Within r²SCAN, Y<sub>6</sub>Mg<sub>22</sub>Zr (R3m) (remark: the magnetic order is undecided) is found to have a magnetization M of 0.07 μB per atom. Within r²SCAN, RbMgBi (P4/nmm) is found to have a magnetization M of 0.00 μB per atom. Zr<sub>36</sub>Ni<sub>11</sub>BiN<sub>12</sub> (Pm) was studied in r²SCAN, where its magnetization M equals 0.00 μB per atom. Within r²SCAN, Hf<sub>6</sub>Pd<sub>2</sub>CuAl<sub>3</sub> (R-3m) is found to have a magnetization M of 0.00 μB per atom. Within r²SCAN+rVV10, Li<sub>3</sub>InO<sub>3</sub> (R-3) is found to have a magnetization M of 0.00 μB per atom. Au<sub>2</sub>HfIn (Fm-3m) was studied in r²SCAN, where its magnetization M equals 0.00 μB per atom. Nb<sub>2</sub>PdSe<sub>6</sub> (Cc) was studied in r²SCAN+rVV10, where its magnetization M equals 0.00 μB per atom. Within r²SCAN, ErMgPd (P-62m) (remark: 4f moments left out) is found to have a magnetization M of 0.00 μB per atom. Within r²SCAN, SrCrO<sub>3</sub> (P4/mmm) is found to have a magnetization M of 0.00 μB per atom. Within r²SCAN, Ca<sub>2</sub>(SO<sub>4</sub>)S (Pbcm) is found to have a magnetization M of 0.00 μB per atom. Cu2ZnSiS4 (Pc) was studied in r²SCAN, where its magnetization M equals 0.00 μB per atom. Within r²SCAN+rVV10, PbSn<sub>2</sub>(SO<sub>4</sub>)<sub>2</sub>(SeO<sub>4</sub>)<sub>4</sub> (P-1) is found to have a magnetization M of 0.00 μB per atom.